AGGS [I-4, no. 82], gallium-on-silver antisite (Ga(Ag)) / r2SCAN with HSE06 band edges (remark: further charges may be stable) / trap level E_t − E_v (2+/+): 1.70 eV / trap depth E_c − E_t (2+/+): 1.37 eV / trap level E_t − E_v (+/0): 1.80 eV / trap depth E_c − E_t (+/0): 1.27 eV
Y3IrO6 [R-3, no. 148], nitrogen substituting for oxygen (N(O)), Wyckoff position 18f (0.03, 0.2, 0.89), at the chemical potential limit most favorable to the defect / r2SCAN with HSE06 band edges (remark: further charges may be stable) / formation energy with the Fermi level at midgap: 2.59 eV
Sr3Ge2As4 (100) surface [P21/c, no. 14], outermost layer Sr (out of SrGe), subsurface half a layer of As, Ge, 2 Sr, Ge (out of SrGe) and As / r2SCAN+rVV10 / out-of-plane displacement of outer strontium atoms (positive away from the slab centre): -0.49 Å
ordered CdTe0.25Se0.75 (11-20) surface [R3m, no. 160], outermost layer Cd4TeSe3, subsurface Cd4TeSe3, from the bulk band edges / hybrid DFT (HSE06) / valence band maximum below the vacuum level: 5.7 eV
AgCdInS3 [Cm, no. 8], indium vacancy (V(In)), at the defect's most favorable μ limit / r2SCAN+rVV10 with HSE06 band edges (remark: further charges may be stable) / E_f(q = +1, E_F = E_VBM): 1.93 eV / E_f(q = 0, E_F = E_VBM): 2.91 eV / E_f(q = -1, E_F = E_VBM): 2.98 eV / E_f(q = -2, E_F = E_VBM): 3.94 eV / E_f(q = -3, E_F = E_VBM): 5.27 eV
vanadium(V) oxide [Cc, no. 9], chlorine substituting for oxygen (Cl(O)), Wyck. 4a, frac. coords. 0.52 0.16 0.02, most defect-favoring growth limit / r2SCAN with HSE06 band edges / formation energy with the Fermi level at midgap: 0.47 eV
GdAu (110) surface [Cmcm, no. 63], outermost layer Au, subsurface Gd / DFT (r2SCAN) / surface energy per unit area: 1.1 J m-2
ordered AgIn0.5Al0.5Te2 [I-4, no. 82], silver-on-indium antisite (Ag(In)) / r2SCAN+rVV10 with HSE06 band edges (remark: further charges may be stable) / number of unpaired spins in charge state -1: 1 / number of unpaired spins in charge state -2: 0.00
ScInTe3 [Cmc21, no. 36], nitrogen substituting for tellurium (N(Te)), crystallographic site 4a located at 0, 0.4, 0.69 / hybrid DFT (HSE06) / trap level E_t − E_v (0/-): 0.03 eV / trap depth E_c − E_t (0/-): 1.13 eV
silica (111) surface [I-43m, no. 217], outermost layer half a layer of O, subsurface O and, on the other side, outermost layer half a layer of O, subsurface Si2O / DFT (r2SCAN) / γ_avg: 1.12 J m-2 / filled surface-state level above E_v: 3.67 eV / depth of empty surface states below the conduction band minimum: 1.52 eV / tensile surface stress averaged over both faces and all in-plane directions: 0.2 N/m [experiment: SiO2 (amorphous): mean surface energy = 0.259 J/m² (296 K, surface enthalpy, dried precipitated silica gel, heat of solution calorimetry)]
magnesium oxide [Fm-3m, no. 225], titanium substituting for magnesium (Ti(Mg)), at the defect's most favorable μ limit / r2SCAN with HSE06 band edges / E_f(q = +2, E_F = E_VBM): -6.74 eV / E_f(q = +1, E_F = E_VBM): -3.34 eV / E_f(q = 0, E_F = E_VBM): 1.67 eV / E_f(q = -1, E_F = E_VBM): 8.45 eV
SrGaTaO5 [C2/c], Ta on Ga's site, in the growth that favours it most / r2SCAN with HSE06 band edges (remark: further charges may be stable) / E_f(q = +2, E_F = E_VBM): -5.97 eV / E_f(q = +1, E_F = E_VBM): -1.58 eV / E_f(q = 0, E_F = E_VBM): 3.11 eV